Simulation summary

According to PET-MAD-S 1.6 (machine-learned potential), an aluminum-for-gallium substitution in Mg₂Ir₅GaB₂ (P4/mbm) (1 in 4) has a substitution energy E_sub of -0.87 eV. At the DFT (r2SCAN) level, a germanium-for-tin substitution in Ta₃Sn (Pm3̄n) (1 in 8) shows a substitution energy E_sub of -0.38 eV. At the SevenNet-0 (machine-learned potential) level, a phosphorus-for-nitrogen substitution (site 2 of 3) in Ga₆Al₂N₃As₅ (P1) (1 in 6) shows a substitution energy E_sub of -0.32 eV. At the hybrid DFT (HSE06) level, Ru substituting for W in scheelite-type BaWO4 (I41/a) (1 in 8) (remark: doubtful: two programs disagree under PBEsol) shows a substitution energy E_sub of 6.38 eV. According to DFT-LDA, a silicon-for-antimony substitution in CdInSbTe (R3m) (1 in 7) (remark: doubtful: it includes the strain energy of another functional's geometry) has a substitution energy E_sub of 1.11 eV. At the DFT (r2SCAN) level, a platinum-for-gold substitution in AuGa (Pnma) (1 in 16) shows a substitution energy E_sub of -1.11 eV. At the hybrid DFT (HSE06) level, Te substituting for I in Ac3O4I (P4/mmm) (1 in 4) shows a substitution energy E_sub of 2.33 eV. According to DFT (PBEsol), Sc substituting for Zr in ZrZn3 (P63/mmc) (1 in 6) has a substitution energy E_sub of -0.09 eV. According to vdW-DF, a platinum-for-iridium substitution in Hf₂IrAl₃ (P6₃/mmc) (1 in 6) (remark: doubtful: it includes the strain energy of another functional's geometry) has a substitution energy E_sub of -0.08 eV. At the DFT (PBEsol) level, a rhenium-for-silicon substitution in SrSi2-type BaSi₂ (1 in 16) shows a substitution energy E_sub of 1.93 eV. According to DFT (r2SCAN), Rh substituting for Cu in Cu3N (Pm-3m) (1 in 24) has a substitution energy E_sub of 1.16 eV. At the DFT (r2SCAN) level, an iodine-for-selenium substitution (site 1 of 2) in BaGa₂Se₄ (Cccm) (1 in 16) shows a substitution energy E_sub of 1.64 eV. At the DFT (r2SCAN) level, a copper-for-rhodium substitution in Ti₅Rh₃ (Im3̄m) (1 in 12) shows a substitution energy E_sub of 1.69 eV. According to r²SCAN+SOC, a lutetium-for-titanium substitution (site 3 of 3) in Ba₂Ti₆O₁₃ (C2/m) (1 in 12) (remark: doubtful: it includes the strain energy of another functional's geometry) has a substitution energy E_sub of -0.96 eV. According to PET-OMat-S (machine-learned potential), Mg substituting for Zn (site 2 of 2) in CdHgZn2Te4 (R3m) (1 in 8) has a substitution energy E_sub of -0.83 eV. According to DFT (PBEsol), a strontium-for-barium substitution in BaYAgTe₃ (Cmcm) (1 in 6) has a substitution energy E_sub of 0.38 eV. According to DFT (r2SCAN), a strontium-for-yttrium substitution in beta-Y₂Si₂O₇ (1 in 6) has a substitution energy E_sub of 4.55 eV. According to DFT (r2SCAN), an arsenic-for-germanium substitution (4-fold site) in Ca₂Cu₄PtGe₃ (C222) (1 in 9) has a substitution energy E_sub of -0.22 eV. According to DFT (PBEsol), Cd substituting for Ca in CaMgY2 (P4mm) (1 in 8) has a substitution energy E_sub of -0.33 eV. According to MS0, Zr substituting for V in tetragonal scheelite BiVO4 (I41/a) (1 in 4) (remark: doubtful: it includes the strain energy of another functional's geometry) has a substitution energy E_sub of -0.87 eV. According to DFT (PBEsol), a zirconium-for-yttrium substitution in YScIn₂N₄ (P2₁/m) (1 in 4) has a substitution energy E_sub of 0.59 eV. According to r²SCAN+rVV10, a cobalt-for-scandium substitution in perovskite YScO₃ (1 in 8) (remark: doubtful: it includes the strain energy of another functional's geometry) has a substitution energy E_sub of 6.67 eV. According to optB88-vdW, a lead-for-selenium substitution (site 2 of 2) in 2H epsilon-GaSe (1 in 16) (remark: doubtful: it includes the strain energy of another functional's geometry) has a substitution energy E_sub of 2.47 eV. According to r²SCAN+D4, a sulfur-for-fluorine substitution in SrPO₃F (P2₁/c) (1 in 4) has a substitution energy E_sub of 5.51 eV. At the DFT (PBEsol) level, a tin-for-gallium substitution in Be₂CuGaS₄ (I4̄2m) (1 in 4) shows a substitution energy E_sub of 2.18 eV. According to r²SCAN+rVV10, Cu substituting for Ti (12-fold site) in Ti5Te4 (I4/m) (1 in 15) has a substitution energy E_sub of 1.04 eV. At the hybrid DFT (HSE06) level, Si substituting for Ge in SrLaAuGe (F-43m) (1 in 8) (remark: doubtful: it includes the strain energy of another functional's geometry) shows a substitution energy E_sub of 0.51 eV. At the DFT (r2SCAN) level, a lithium-for-gold substitution in Y₃Ru₂Au (P4/mmm) (1 in 4) shows a substitution energy E_sub of 1.55 eV. At the r²SCAN+SOC level, a bromine-for-phosphorus substitution in zinc-blende GaP (F4̄3m) (1 in 16) (remark: doubtful: it includes the strain energy of another functional's geometry) shows a substitution energy E_sub of 2.79 eV. According to hybrid DFT (HSE06), a germanium-for-bismuth substitution in Ba₂BiNbO₆ (C2/c) (1 in 4) (remark: doubtful: it includes the strain energy of another functional's geometry) has a substitution energy E_sub of -0.31 eV. At the hybrid DFT (HSE06) level, a lanthanum-for-barium substitution in Ba₆IrPt₂ (R3̄) (1 in 24) shows a substitution energy E_sub of -0.53 eV. At the r²SCAN+SOC level, Ta substituting for Sc in MgScRhIn3 (Pmma) (1 in 4) (remark: doubtful: it includes the strain energy of another functional's geometry) shows a substitution energy E_sub of 2.99 eV.